With rev-vdW-DF2, we obtain for the reaction CH$_{3}$CH$_{2}$OH* → CH$_{3}$CHOH* + H* on Ir(111) precovered with 1.9 hfac per nm² (1.61 nm² cell, hfac: hexafluoroacetylacetonate) (remark: the barrier may be too high, as the path starts above the reactants' lowest state) a C-H bond length in the transition state (breaking bond) of 1.52 Å, a magnitude of the TS imaginary frequency with the slab atoms held fixed of 739 cm^-1, a net QTAIM charge on the adsorbate in the transition state of 0.21 e and a zero-point energy correction to the forward activation energy of -0.16 eV.